DFT results

* rhombohedral TiW2Si2C5 (space group R3m): DFT (LDA) density of electronic states g(E) within roughly 0.4 eV on either side of the Fermi level 0.412 states/eV per atom
* tetragonal In2Pd4La (space group I4/mmm): M06-SX density of electronic states g(E) within roughly 0.4 eV on either side of the Fermi level 0.304 states/eV per atom
* Ge2SSe (space group P3m1): r2SCAN+rVV10 density of electronic states g(E) within roughly 0.4 eV on either side of the Fermi level 0.045 states/eV per atom
* orthorhombic Au2Sr2Sb (space group Immm): DFT-PBEsol density of electronic states g(E) within roughly 0.4 eV on either side of the Fermi level 0.478 states/eV per atom, G_H 19.12 GPa, Young's modulus (Voigt–Reuss–Hill average) 51.39 GPa, Hill-averaged Poisson ratio 0.344
* orthorhombic lanthanum titanium trioxide: BEEF-vdW density of electronic states g(E) within roughly 0.4 eV on either side of the Fermi level 0.549 states/eV per atom
* L1₂-ordered AgPt3, vanadium-on-Ag substitution, 1 in 8: SG4 density of electronic states g(E) within roughly 0.4 eV on either side of the Fermi level 0.901 states/eV per atom
* rock salt indium monoantimonide: DFT (LDA) density of electronic states g(E) within roughly 0.4 eV on either side of the Fermi level 0.607 states/eV per atom
* trigonal Ta3TiC2Sn2 (space group P3m1): DFT (r2SCAN) density of electronic states g(E) within roughly 0.4 eV on either side of the Fermi level 0.459 states/eV per atom
* orthorhombic AlV5 (space group Cmmm): r2SCAN+D3(BJ) density of electronic states g(E) within roughly 0.4 eV on either side of the Fermi level 0.968 states/eV per atom
* trigonal AlGa7N5P3 (space group P3m1), O-on-N substitution (O_N) (site 5 of 5), 1 in 15: DFT (r2SCAN) density of electronic states g(E) within roughly 0.4 eV on either side of the Fermi level 0.059 states/eV per atom
* rhombohedral NiPt2Ge4 (space group R-3m), neutral Pt monovacancy (V_Pt), 28-atom cell: DFT-PBEsol density of electronic states g(E) within roughly 0.4 eV on either side of the Fermi level 0.394 states/eV per atom
* triclinic TaZrSr2O6 (space group P-1), vanadium-on-Ta substitution, 1 in 4: DFT (LDA) density of electronic states g(E) within roughly 0.4 eV on either side of the Fermi level 0.179 states/eV per atom, spin polarization near E_F 18.27 %, M_tot per cell 2.611 Bohr magnetons, largest local magnetic moment (spin contribution) 2.078 Bohr magnetons
* tetragonal NiHfGe2 (space group P4/nmm), neutral native Ge interstitial (Ge_i), 32-atom cell: hybrid DFT (HSE06) density of electronic states g(E) within roughly 0.4 eV on either side of the Fermi level 0.424 states/eV per atom
* hexagonal Cu4Ti3Si2 (space group P-62m), neutral Ti-on-Cu antisite (Ti_Cu) (9-fold site), 27-atom cell: DFT-PBEsol density of electronic states g(E) within roughly 0.4 eV on either side of the Fermi level 0.662 states/eV per atom
* rhombohedral Al7Ag2La3 (space group R-3m), neutral Al monovacancy (V_Al) (6-fold site), 48-atom cell: r2SCAN+D4 density of electronic states g(E) within roughly 0.4 eV on either side of the Fermi level 0.427 states/eV per atom
* rhombohedral CuGePS (space group R3m): SCAN+rVV10 density of electronic states g(E) within roughly 0.4 eV on either side of the Fermi level 0.090 states/eV per atom